Calculated properties

We ran r²SCAN on CsMn(SeO4)2 (C2/m) and found that its Curie-Weiss temperature θCW is -82 K.
When Ag2CuF4 (I4/mmm) is calculated with r2SCAN+U, the E above hull is 57 meV/atom and the calculated density is 6.11 g/cm3.
When KP2HS6 (C2/c) is calculated with r2SCAN+rVV10, the electron DOS mass mde is 1.8 m0, the effective DOS Nc (T = 300 K) is 5.9e+19 cm^-3, the spacing of the two lowest CBs is 0.14 eV, the hole effective mass is 1.9 m0, the mh* (DOS) is 3.2 m0 and the VB effective density of states at room temperature is 1.4e+20 cm^-3.
We ran r²SCAN on ZrTiCuAu (P4mm) and found that its net spin moment is 0.00 μ_B/atom.
When L21 PrAu2In is calculated with r²SCAN, the 5d-projected electron count per Pr site in the occupied bands is 2.4, the occupied Pr 5d band center relative to the Fermi level is -2.82 eV, the 5d-projected electron count per Au site in the occupied bands is 9.6, the occupied Au 5d band center relative to the Fermi level is -4.56 eV, the 5s-projected electron count per In site in the occupied bands is 1.3 and the occupied In 5s band center relative to the Fermi level is -5.55 eV.
When AgMn2InSe4 (I-42m) is calculated with r2SCAN+rVV10, the volume is 26.0 A^3/atom.
We ran r2SCAN+rVV10 on HgC4N2H4Cl2 (C2/m) and found that its 1s-projected electron count per H site in the occupied bands is 0.7, its hydrogen 1s band centre (filled states only, valence band top at zero) is -6.36 eV, its 3p-projected electron count per Cl site in the occupied bands is 5.6 and its chlorine 3p band centre (filled states only, valence band top at zero) is -1.56 eV.
We ran r²SCAN on AgInO(SeO4) (C2/c) and found that its mean Bader charge on silver atoms is 0.73 e, its mean Bader charge on indium atoms is 2.02 e, its mean Bader charge on selenium atoms is 2.95 e and its mean Bader charge on oxygen atoms is -1.14 e.